According to HSE06 on r²SCAN geometries, a Zn atom (bonded to 4 O at 1.99 to 2.13 Å) in amorphous InGaZnO4 of low density (4.75 g/cm³) (defect-free, quenched sample 7) (remark: such values missed their lab check; a learned potential made the glass; the sign means little, as η is near 1) has a ⁶⁷Zn C_Q of -15.8 MHz.

According to LAK on r²SCAN geometries, a Zn atom (bonded to 4 O; 3.74 Å from the defect) at interstitial H (charge +1; as a hydroxyl; nearest metals Zn at 2.3 Å, In at 2.6 Å, In at 2.7 Å, In at 2.8 Å and In at 2.9 Å) in a-InGaZnO (In:Ga:Zn = 5:1:3) (remark: such values missed their lab check; a learned potential made the glass; the sign means little, as η is near 1) has a ⁶⁷Zn C_Q of 24.2 MHz.

According to r²SCAN, a Zn atom (bonded to 5 O at 1.92 to 2.33 Å) in amorphous In-Zn oxide (In:Zn = 1:3) (defect-free, quenched sample 3) (remark: such values missed their lab check; a learned potential made the glass) has a ⁶⁷Zn C_Q of 19.1 MHz and an asymmetry η_Q of the quadrupole coupling tensor of 0.69.

At the LAK on r²SCAN geometries level, a Zn atom (bonded to 4 O; 3.16 Å from the defect) at interstitial H (charge -1; as a hydroxyl; nearest metals Ga at 2.5 Å, Zn at 2.6 Å, Zn at 2.6 Å, In at 2.6 Å and Zn at 2.7 Å) in a-InGaZnO (In:Ga:Zn = 1:1:4) (remark: such values missed their lab check; a learned potential made the glass; it may ionize in a larger cell; metals trap two of the electrons, and in HSE06 such forms are almost never as stable as charge +1) shows a ⁶⁷Zn C_Q of 12.6 MHz.

According to r²SCAN, a Zn atom (with a share of the trapped electrons; neighbours O at 1.88, 2.01 and 2.14 Å; nearest metal Ga at 2.44 Å; 1.4 Å from the defect) at an O vacancy (charge 0; the missing O was bonded to 1 Ga and 3 Zn; nearest metals Zn at 1.4 Å, Ga at 1.6 Å, Zn at 2.0 Å, Zn at 2.0 Å and Ga at 3.1 Å) in a-InGaZnO (In:Ga:Zn = 1:3:2) (remark: such values missed their lab check; a learned potential made the glass) has a ⁶⁷Zn C_Q of 25.0 MHz and an asymmetry η_Q of the quadrupole coupling tensor of 0.77.

According to r²SCAN, a Zn atom (bonded to 4 O; 2.73 Å from the defect) at interstitial H (charge +1; as a hydroxyl; nearest metals Zn at 2.3 Å, Zn at 2.4 Å, Zn at 2.5 Å, Zn at 2.7 Å and Zn at 3.0 Å) in amorphous Ga-Zn mixed oxide with a molar Ga-to-Zn ratio of 1:5 (remark: such values missed their lab check; a learned potential made the glass) has a ⁶⁷Zn C_Q of 17.7 MHz and an asymmetry η_Q of the quadrupole coupling tensor of 0.23.

According to HSE06 on r²SCAN geometries, a Zn atom (bonded to 4 O; 3.38 Å from the defect) at an O vacancy holding one H (charge +1; as H on metal; the missing O was bonded to 2 In, 1 Ga and 1 Zn; nearest metals In at 2.1 Å, In at 2.3 Å, Ga at 2.3 Å, Zn at 3.0 Å and Zn at 3.4 Å) in a-InGaZnO (In:Ga:Zn = 2:1:3) (remark: such values missed their lab check; a learned potential made the glass) has a ⁶⁷Zn C_Q of 21.6 MHz.

According to r²SCAN, a Zn atom (bonded to 4 O; 3.00 Å from the defect) at an O vacancy holding one H (charge -1; as H on metal; the missing O was bonded to 2 In and 2 Zn; nearest metals In at 1.3 Å, In at 1.7 Å, In at 2.8 Å, Zn at 3.8 Å and Ga at 3.8 Å) in amorphous In-Ga-Zn oxide (In:Ga:Zn = 3:1:2) (remark: such values missed their lab check; a learned potential made the glass; metals trap two of the electrons, and in HSE06 such forms are almost never as stable as charge +1) has a ⁶⁷Zn C_Q of -10.3 MHz and an asymmetry η_Q of the quadrupole coupling tensor of 0.37.

According to HSE06 on r²SCAN geometries, a Zn atom (bonded to 5 O at 2.01 to 2.13 Å) in a-InGaZnO (In:Ga:Zn = 2:1:1) (melt-quench model no. 1, without defects) (remark: such values missed their lab check; a learned potential made the glass) has a ⁶⁷Zn C_Q of -12.7 MHz.

At the HSE06 on r²SCAN geometries level, a Zn atom (bonded to 4 O; 2.29 Å from the defect) at interstitial H (charge -1; as H on metal; nearest metals In at 1.8 Å, Zn at 2.3 Å, Zn at 2.7 Å, Zn at 2.9 Å and Zn at 3.0 Å) in amorphous In-Zn mixed oxide with a molar In-to-Zn ratio of 1:1 (remark: such values missed their lab check; a learned potential made the glass; usually not the lowest form at this charge; includes a lasting rearrangement of the glass) shows a ⁶⁷Zn C_Q of 30.7 MHz.

According to r²SCAN, a Zn atom (bonded to 4 O; 3.11 Å from the defect) at an O vacancy holding one H (charge -1; as H on metal; the missing O was bonded to 3 In and 1 Ga; nearest metals Ga at 2.3 Å, In at 2.3 Å, In at 2.4 Å, In at 2.5 Å and Zn at 3.1 Å) in a-InGaZnO (In:Ga:Zn = 1:2:1) (remark: such values missed their lab check; a learned potential made the glass; it may ionize in a larger cell; metals trap two of the electrons, and in HSE06 such forms are almost never as stable as charge +1; includes a lasting rearrangement of the glass) has a ⁶⁷Zn C_Q of 20.0 MHz and an asymmetry η_Q of the quadrupole coupling tensor of 0.55.

According to LAK on r²SCAN geometries, a Zn atom (bonded to 4 O; 3.41 Å from the defect) at an O vacancy holding two H (charge 0; as two H on metals; the missing O was bonded to 2 In and 2 Zn; nearest metals Zn at 1.9 Å, In at 2.1 Å, In at 2.2 Å, Zn at 3.0 Å and Zn at 3.3 Å) in amorphous In-Zn mixed oxide with a molar In-to-Zn ratio of 1:2 (remark: such values missed their lab check; a learned potential made the glass) has a ⁶⁷Zn C_Q of 27.7 MHz.

At the r²SCAN level, a Zn atom (bonded to 4 O; to 5 O without the defect; 2.88 Å from the defect) at interstitial H (charge -1; as H on metal; nearest metals Zn at 1.6 Å, Zn at 1.7 Å, Ga at 2.3 Å, Zn at 2.9 Å and Zn at 3.0 Å) in a-InGaZnO (In:Ga:Zn = 1:3:6) (remark: such values missed their lab check; a learned potential made the glass; usually not the lowest form at this charge) shows a ⁶⁷Zn C_Q of 13.3 MHz and an asymmetry η_Q of the quadrupole coupling tensor of 0.78.

At the r²SCAN level, a Zn atom (bonded to 4 O; 3.96 Å from the defect) at interstitial H (charge -1; as a hydroxyl; nearest metals Zn at 2.3 Å, Ga at 2.3 Å, Ga at 2.5 Å, Ga at 3.2 Å and Zn at 3.3 Å) in amorphous Ga-Zn oxide (Ga:Zn = 1:1) (remark: such values missed their lab check; a learned potential made the glass; it may ionize in a larger cell; metals trap two of the electrons, and in HSE06 such forms are almost never as stable as charge +1; includes a lasting rearrangement of the glass) shows a ⁶⁷Zn C_Q of 33.9 MHz and an asymmetry η_Q of the quadrupole coupling tensor of 0.51.

At the r²SCAN level, a Zn atom (bonded to 4 O; 2.60 Å from the defect) at an O vacancy holding one H (charge -1; as H on metal; the missing O was bonded to 1 In and 2 Zn; nearest metals Zn at 1.6 Å, Zn at 1.9 Å, In at 2.0 Å, Zn at 3.0 Å and Zn at 3.1 Å) in a-InGaZnO (In:Ga:Zn = 1:1:2) (remark: such values missed their lab check; a learned potential made the glass; it may ionize in a larger cell; metals trap two of the electrons, and in HSE06 such forms are almost never as stable as charge +1) shows a ⁶⁷Zn C_Q of 27.7 MHz and an asymmetry η_Q of the quadrupole coupling tensor of 0.13.

According to LAK on r²SCAN geometries, a Zn atom (bonded to 5 O at 1.99 to 2.18 Å) in amorphous In-Ga-Zn oxide (In:Ga:Zn = 10:1:1) (defect-free, quenched sample 4) (remark: such values missed their lab check; a learned potential made the glass; the sign means little, as η is near 1) has a ⁶⁷Zn C_Q of -19.4 MHz.

At the LAK on r²SCAN geometries level, a Zn atom (bonded to 4 O; 3.33 Å from the defect) at an O vacancy (charge 0; the missing O was bonded to 3 In; nearest metals In at 1.5 Å, In at 2.1 Å, In at 2.5 Å, Zn at 2.8 Å and Zn at 3.3 Å) in a-InGaZnO (In:Ga:Zn = 4:2:3) (remark: such values missed their lab check; a learned potential made the glass) shows a ⁶⁷Zn C_Q of 27.2 MHz.

According to HSE06 on r²SCAN geometries, a Zn atom (bonded to 4 O; 3.60 Å from the defect) at an O vacancy (charge 0; the missing O was bonded to 1 In and 2 Ga; nearest metals Ga at 1.4 Å, Ga at 1.7 Å, In at 2.3 Å, Ga at 3.5 Å and Zn at 3.6 Å) in amorphous In-Ga-Zn oxide (In:Ga:Zn = 2:3:1) (remark: such values missed their lab check; a learned potential made the glass) has a ⁶⁷Zn C_Q of 19.3 MHz.